MnCoNi6 (P4/mmm), -2% uniaxial strain along [001]; MACE-MPA-0 (machine-learned potential); average volume per atom: 11 Å³ per atom